Compound  Case  Theory  Remark  Result
zircon-type hafnium silicate  missing Hf atom, charge +1, spin 1/2, about C1 symmetry, nucleus: O with 1 Si at 1.70 Å and 1 Hf at 2.34 Å, with the most spin  HSE06 hybrid DFT  the state is in doubt  ¹⁷O HFC principal value Aii (lowest in magnitude) 86.0 MHz; principal component of A(¹⁷O) with the second-largest magnitude 89.4 MHz; ¹⁷O A-tensor eigenvalue of largest magnitude -303 MHz; core correction A1c to the ¹⁷O Fermi-contact hyperfine coupling 110 MHz
polar orthorhombic (Pca21) HfO2 with Lu on 12.5% of the cation sites and compensating vacancies on 3.12% of the O sites  stress-free, one quasi-random Hf28Lu4O62 cell, lowest unconstrained path found for polarization reversal in 32 formula units  r2SCAN+rVV10  -  V‡ per cation site 33.54 Å3; calculated energy gap (at the transition state) 4.50 eV
N + Zn system (two neutral atoms in free space)  lowest electronic state found, relative to the separate atoms  scalar-relativistic MP2  not checked against measurements  two-body interaction energy at 0.125 Å separation 10068.6 eV; two-body interaction energy at 0.15 Å separation 7262.3 eV; two-body interaction energy at 0.2 Å separation 4111.6 eV; two-body interaction energy at 0.25 Å separation 2553.4 eV; two-body interaction energy at 0.3 Å separation 1708.8 eV; two-body interaction energy at 0.35 Å separation 1199.6 eV
α-cristobalite SiO2(101) with 4.9 single silanols per nm²  Hf atom (in C12H16HfN; bonded to N and 10 C, and to O of the surface) of the adsorbed product of the step O-Hf(MeCp)2(OMe)* + NH3 → O-Hf(MeCp)2(NH2)* + MeOH (earlier: Hf(MeCp)2Me(OMe) binds at O-H and loses Me as CH4), coverage 0.61 per nm²  HSE06 ΔSCF on r2SCAN+rVV10 geometries  its lab check passed, but had no case like this; its calibration, in a metal, may not carry over; the product may have lower forms; less sure for a transition metal in a compound  Hf 4f7/2 XPS binding energy referred to the vacuum level of the surface before adsorption and calibrated to a single measured peak 21.49 eV
SiH/C54-TiSi2(131) (Si/Ti-terminated, axis convention a < b < c)  -  r2SCAN+rVV10//rev-vdW-DF2  the same calculation in rev-vdW-DF2 missed its lab check  E_f (vs. SiH4(g), H2(g)) -1.02 eV
the reaction Al(CH3)I2* → Al(CH3)I* + I* on Al-terminated Al3Ta(110)  -  optB88-vdW//rev-vdW-DF2  this method puts whole depositions too far uphill  reaction energy E_rxn, non-interacting separate adsorbates 0.27 eV
sinoite (disilicon dinitride oxide)  Ru at the Si position, with the pure elements as reservoirs  rev-vdW-DF2 with HSE06 band edges  not converged with the cell's size; not checked against measurements  formation energy ΔEf with the Fermi level at the center of the bandgap 6.90 eV; equilibrium charge state for a mid-gap Fermi level 0.00 e
free-standing InSe monolayer with an Au adatom  -  dielectric-dependent range-separated hybrid r2SCAN  -  thermodynamically stable charge state with the Fermi level at mid-gap 1 e; highest thermodynamically stable charge state 1 e; q_min (stable charge states) -1 e